Simulation summary

formula  space group  system  method  remark  result
alpha-quartz silica  -  N_O–F_i complex, charge +1, spin 1/2, about C1 symmetry, nucleus: F with 1 N at 1.33 Å, part of the defect, 1.33 Å from the atom with the most spin  r2SCAN on HSE06 geometries  in a test radical the isotropic part was over 25% off the all-electron value  isotropic ¹⁹F hyperfine coupling a 238 MHz; axial ¹⁹F hyperfine coupling b (A∥ = a + 2b) 331 MHz
Si-doped polar orthorhombic ZrO2 (Pca2₁) with Si on 6.25% of cation sites  -  in-plane lattice fixed to the polar phase's (001) plane at +1% biaxial strain, most stable orientation of this phase, one Zr30Si2O64 special quasirandom structure  DFT (PBEsol)  not checked against measurements; the best-oriented polar phase is strongly distorted  shortest edge of the pseudocubic cell 5.009 Å; middle edge of the pseudocubic cell 5.089 Å; longest edge of the pseudocubic cell 5.343 Å
boron arsenide  F-43m  coherent twin boundary on (111), rotation twin, 3% compression along the plane normal, enthalpy at that constant normal stress, repeat distance 35 Å  r2SCAN meta-GGA  not checked against measurements; a shift away from the gap comes only from the repetition  calculated band gap narrowing -0.030 eV; valence band edge relative to the perfect crystal's -0.013 eV; conduction band edge relative to the perfect crystal's 0.017 eV
low-density amorphous InGaZnO4 (5.24 g/cm³)  -  O atom (bonded to 1 Ga and 2 Zn; to 2 Ga and 2 Zn without the defect; 1.71 Å from the defect) at an O vacancy (charge 0; the missing O was bonded to 1 Ga and 2 Zn; nearest metals Ga at 1.6 Å, Zn at 1.7 Å, Zn at 2.1 Å, Zn at 2.9 Å and Ga at 3.0 Å)  r2SCAN meta-GGA  not checked against measurements; a learned potential made the glass; includes a lasting rearrangement of the glass; with the core hole its sign may differ  initial-state O 1s binding-energy shift (relative to its element's mean in the defect-free film) -0.24 eV; initial-state O 1s binding-energy shift (relative to the same atom without the defect) 0.13 eV
bare, unpassivated (-111) surface of the monoclinic polymorph of HfO2  -  surface Hf atom (bonded to 6 O, and to F of the adsorbate; 0.8 Å below the adsorbate-free surface's top heavy atom) beside reacted ClF3 (split into ClF (on O) and 2 × F (on Hf)), areal coverage of 0.76 per square nanometer  r2SCAN+rVV10  other products may be lower  shortest bond length Hf-O 1.98 Å; longest bond length Hf-O 2.29 Å; bond length Hf-F (to the adsorbate) 2.38 Å
splitting of the silicon–hydrogen bond of SiH(GeH3)2–H (a cluster mimicking SiGe) by solvent water  -  neat H₂O, direct path not via an adduct, 3 added explicit H₂O  ωB97M-V/SMD//B3LYP-D4  this method missed its lab check; the change with temperature is unreliable  Gibbs energy barrier at 80 °C (largest rise from the reactants or any minimum reached first) 142.4 kJ/mol; log10 of the Eyring rate per bond in s⁻¹ (80 °C, in pure water) -8.2; Gibbs energy barrier at 160 °C (largest rise from the reactants or any minimum reached first) 156.7 kJ/mol; log10 of the Eyring rate per bond in s⁻¹ (160 °C, in pure water) -5.9
bare Ru(0001)  -  N atom (bonded to 2 C and Hf, and to Ru of the surface; one of 3 alike) of intact adsorbed Hf(NMe2)4, coverage 0.99 per nm²  RPBE ΔSCF on r2SCAN+rVV10 geometries  its lab check passed, but had no case like this  core-level N 1s binding energy (from the Fermi level, calibrated to one measured line) 398.70 eV
decomposition of surface-bound cyclopentadienyl into an adsorbed CCHCHCHCH ring and one hydrogen adatom on the silicon-terminated (10-12) face of TaSi2  -  -  rev-vdW-DF2  not checked against measurements  reaction energy (each species adsorbed separately) -0.27 eV
Ruddlesden-Popper-type Sr2TiO4  -  (001) film at +3% biaxial strain, space group Fmm2, the ideal Ruddlesden-Popper cell's axes a ≤ b  PBEsol on r2SCAN+rVV10 geometries  this method missed its lab check; functionals give different space groups  optical permittivity along a 4.90; optical permittivity along b 4.90; optical permittivity along c 4.80
amorphous indium gallium zinc oxide with an atomic ratio of In:Ga:Zn = 1:1:4  -  Zn atom (neighbours O at 1.98, 1.98 and 1.99 Å; nearest metal Ga at 2.90 Å; 1.92 Å from the defect) at an O vacancy holding one H (charge 0; as H on metal; the missing O was bonded to 1 Ga and 2 Zn; nearest metals Ga at 1.8 Å, Zn at 1.9 Å, Zn at 2.1 Å, Zn at 3.2 Å and Zn at 3.2 Å)  LAK on r2SCAN geometries  a learned potential made the glass; this form is never the stable one in HSE06  net s spin on the atom (in its PAW sphere) 0.024 electrons; net p spin on the atom (in its PAW sphere) 0.029 electrons; net d spin on the atom (in its PAW sphere) 0.013 electrons
a-Al2O3 with a surface OH coverage of 7.2 per nm²  -  reaction O-H* + Ru(tmm)(CO)3 → O-Ru(CO)3(tmm·H)* (Ru(tmm)(CO)3 = tricarbonyl(trimethylenemethane)ruthenium) at a full inhibitor layer of aniline (bound by aniline + OH* → C6H6N* + H2O; 4.5 per nm²), in-plane cell area 1.11 nm²  HSE06-D3(BJ)//r2SCAN+rVV10  not checked against measurements; from a constrained structure, not a true saddle; one patch of a glass that a learned potential made; the slab has a lower form  transition-state energy (relative to the separated reactants) 8.27 eV; activation barrier (from the adsorbed state) 8.78 eV; shift of the transition-state energy by the inhibitor (inhibited less uninhibited surface, each at its best site) 7.62 eV
indium zinc oxide (amorphous, 1 In per 1 Zn)  -  O atom (bonded to 4 Zn; 2.62 Å from the defect) at interstitial H (charge -1; as H on metal; nearest metals Zn at 1.7 Å, In at 1.9 Å, Zn at 2.5 Å, Zn at 3.2 Å and In at 3.3 Å)  r2SCAN meta-GGA  not checked against measurements; a learned potential made the glass; usually not the lowest form at this charge; without the cell's charged background, about 0.2 eV higher per unit of positive charge; with the core hole its sign may differ  initial-state O 1s binding-energy shift (relative to its element's mean in the defect-free film) 0.18 eV; initial-state O 1s binding-energy shift (relative to the same atom without the defect) -0.21 eV
electron-attachment-induced NH2 loss from gas-phase MoF4(NH2) giving MoF4⁻  -  -  B2GP-PLYP-D3(BJ)//ωB97X-D3(BJ)  not checked against measurements  thermochemical threshold energy at 0 K 0.66 eV
diamond cubic silicon  -  Cu_Si defect, charge +1, spin 1, about C3v symmetry, nucleus: Si with 3 Si at 2.34 to 2.38 Å and 1 Cu at 2.35 Å, 2.35 Å from the atom with the most spin, mean of 3 alike  PBEsol on HSE06 geometries  the ground state is unsure; the isotropic part lacks core polarization  isotropic ²⁹Si hyperfine coupling a -37.2 MHz; axial ²⁹Si hyperfine coupling b (A∥ = a + 2b) -10.8 MHz
gas-phase dissociative ionization e⁻ + WO2(OiPr)2 → WO2(OiPr)⁺ + OiPr + 2 e⁻  -  -  r2SCAN-D4//ωB97X-D3(BJ)  not checked against measurements  thermochemical threshold energy at 0 K 13.12 eV
the reactant complex of the gas-phase protolysis MoO2Cl2 + (CH3)3CNH2 → MoO2((CH3)3CNH)Cl + HCl  -  singlet  ωB97X-D3(BJ)  -  entropy at 298 K and 1 bar relative to the separated reactants -178.9 J/(mol K); total Hirshfeld charge on the first reactant's atoms -0.27 e
amorphous In-Ga oxide (In:Ga = 3:1)  -  O atom (neighbours Ga at 1.86 Å (which has 4 O), In at 2.09 Å (6 O), In at 2.15 Å (6 O); 3.41 Å from the defect) at an O vacancy (charge +2; the missing O was bonded to 3 In and 1 Ga; nearest metals In at 2.4 Å, In at 2.4 Å, In at 2.7 Å, Ga at 3.0 Å and Ga at 3.5 Å)  r2SCAN meta-GGA  not checked against measurements; a learned potential made the glass; includes a lasting rearrangement of the glass; without the cell's charged background, about 0.2 eV higher per unit of positive charge; with the core hole its sign may differ  initial-state O 1s binding-energy shift (relative to its element's mean in the defect-free film) -0.09 eV; initial-state O 1s binding-energy shift (relative to the same atom without the defect) -0.72 eV
isolated neutral Li–Re atom pair  -  lowest-energy state found, separate α and β spatial orbitals  scalar-relativistic Hartree-Fock  unlike r2SCAN's  net number of unpaired spins (0.9 Å apart) 2; net number of unpaired spins (1 Å apart) 2; net number of unpaired spins (1.4 Å apart) 4; net number of unpaired spins (1.5 Å apart) 4; net number of unpaired spins (2.2 Å apart) 6
h-boron nitride  -  v_B–v_N complex, at the measured lattice, charge 0, atom: N with 2 B at 1.44 to 1.53 Å and 1 N at 1.82 Å, 1.2 Å from the defect  r2SCAN meta-GGA  -  Bader charge of N (ground state) -1.48 e
solid Bi(OtBu)3  -  molecular P63 phase with a 6-formula-unit primitive cell  rev-vdW-DF2  this method missed its lab check on differences between like compounds  change in zero-point energy on sublimation -4.1 kJ/mol
Ir_W defect 4.4 Å below the W(110) surface  -  -  rev-vdW-DF2  this method missed its lab check on pure metals  substitution energy (Ir taken from solid Ir, W returned to solid W) 0.70 eV
rock salt-type AlN:In (8.33% of cations)  -  relaxed lattice parameters and positions (zero stress), one Al44In4N48 SQS, no configurational averaging  r2SCAN+rVV10  not checked against measurements  lattice constant a 4.100 Å
Ti(OMe)4 adsorbed on bare CoSi2(111), ending in a Si-Co-Si trilayer  -  undissociated, 0.91 molecules/nm²  r2SCAN+rVV10  -  deformation energy of the surface 0.14 eV; deformation energy of the adsorbate 1.59 eV; interaction energy of the deformed adsorbate and surface -4.63 eV; nonlocal dispersion term of the adsorption energy -0.75 eV
Mn substituting for Mo at the (112)[1-10] symmetric tilt grain boundary in C11b MoSi2  -  one solute atom per 0.82 nm²  RPBE  not checked against measurements  Rice-Wang change in the work of separation per solute atom (negative if embrittling) (solute at its most stable site on either fracture surface) -0.66 eV
substrate-free Hf0.5Zr0.5O2 film with a thickness of 6 cation layers, cut parallel to the (001) plane of the polar Pca21 crystal  -  polar direction c, Hf/Zr/Hf/Zr plane sequence, per 26 Å² cell the positive face gains 1 F⁻ and the negative face has as many O replaced with F  HSE06 on r2SCAN+rVV10 geometries  not checked against measurements; the k-mesh can miss a band edge  electron affinity (from the bulk band edge, polarization's positive face) 1.79 eV; electron affinity (from the bulk band edge, polarization's negative face) 2.68 eV
In-doped wurtzite Al0.75Sc0.25N with In on 8.33% of cation sites  -  single-domain, fully relaxed Al32Sc12In4N48 supercell, one special quasi-random structure  r2SCAN+rVV10  -  clamped-ion piezoelectric constant e33 -0.55 C/m²; internal-strain part of the piezoelectric constant e33 2.62 C/m²; clamped-ion elastic constant C33 382 GPa
gas-phase dissociation RhCp(C4H6)⁻ → Rh(C4H6) + Cp⁻  -  ligand: butadiene  ωB97M-V//ωB97X-D3(BJ)  not checked against measurements; the ion is at best metastable  dissociation energy at 0 K 2.26 eV
gas-phase reaction NbBr5 + NH3 → NbBr4(NH2) + HBr  -  -  CCSD(T)//PBE0-D3(BJ)  not checked against measurements  reaction enthalpy at 298 K 20.4 kJ/mol
gas-phase dissociative ionization e⁻ + TiCl2(NMe2) → TiCl(NMe2) + Cl⁺ + 2 e⁻  -  -  CCSD(T)//ωB97X-D3(BJ)  not checked against measurements  thermochemical threshold energy at 0 K 17.93 eV
carbon  Fd-3m  (110) surface, 18.9 Å slab cut with a step profile, in-plane cell lengths 2.52 and 7.12 Å, C lying 2.28 Å inward of the outermost atom  r2SCAN meta-GGA  -  Bader charge 0.03 e; shortest C-C distance 1.52 Å; atomic magnetic moment 0.00 μB
wurtzite InN  P63mc  interstitial P  r2SCAN with HSE06 band edges + a hydrogenic model with r2SCAN's band mass  an unsure finite-size correction; a lower state may be missing; this method missed its lab check  transition level above valence band (+4/+3) 0.59 eV; transition level below conduction band (+4/+3) 0.09 eV; transition level above valence band (+3/+2) 0.63 eV; transition level below conduction band (+3/+2) 0.05 eV; transition level above valence band (+2/+1) 0.66 eV; transition level below conduction band (+2/+1) 0.02 eV
wurtzite AlN  P63mc  Cd on Al's site, charge -1, no free-carrier scattering, 1e20 defects/cm³, averaged over directions  PBEsol (partly with r2SCAN force constants) + T-matrix and Boltzmann transport  the same calculation in r2SCAN missed its lab check on dopants that give free carriers; the defect's scattering is probably a little low; from a small supercell, whose images affect the defect strongly  lattice thermal conductivity at 300 K (with only the defect's force-constant change) 192 W/(m K)